Ga3Al2PSb4 (Imm2) was studied in PBEsol, where its theoretical band gap equals 0.27 eV.